Simulation summary

- monoclinic Cd2SO4 [P2/c]: mBJ hole mass (harmonic mean over directions) 0.848 m_e
- tetragonal magnesium oxide [P4/mmm]: rev-vdW-DF2 hole mass (harmonic mean over directions) 2.647 m_e
- Cs2HgCl4 [P21], +0.8% biaxial strain in the (010) plane: DFT (PBEsol) (remark: doubtful) hole mass (harmonic mean over directions) 1.399 m_e
- orthorhombic Ba3Ti2SnO9 [Cmmm]: DFT (PBE) hole mass (harmonic mean over directions) 1.132 m_e
- monoclinic AlBP2 [Pm]: DFT-LDA hole mass (harmonic mean over directions) 0.355 m_e
- K4ZnSb2 [C2221]: WC (remark: doubtful) hole mass (harmonic mean over directions) 1.673 m_e
- SbFeO3 [R3c]: DFT (PBEsol) (remark: doubtful) hole mass (harmonic mean over directions) 6.551 m_e
- monoclinic TaVO5 [P2_1/m], -2% uniaxial strain along [100]: r2SCAN meta-GGA hole mass (harmonic mean over directions) 2.329 m_e, energy relative to the unstrained cell 4.178 meV/atom, uniaxial stress, positive in tension -6.231 GPa
- alpha-Ga2O3 [R-3c], +1.5% biaxial strain in the (0001) plane: DFT (PBEsol) hole mass (harmonic mean over directions) 1.488 m_e, energy relative to the unstrained cell 5.461 meV/atom, mean in-plane stress, positive in tension 6.691 GPa
- InGaO3 [R32], +2.4% biaxial strain in the (0001) plane: DFT (PBE) (remark: doubtful) hole mass (harmonic mean over directions) 3.102 m_e, energy relative to the unstrained cell 13.72 meV/atom
- orthorhombic AlBN2 [Pmm2]: rSCAN hole mass (harmonic mean over directions) 1.671 m_e
- GeBiInTe4, sheet, -1% biaxial strain in its plane: DFT (PBE) (remark: doubtful) hole mass (harmonic mean over directions) 0.303 m_e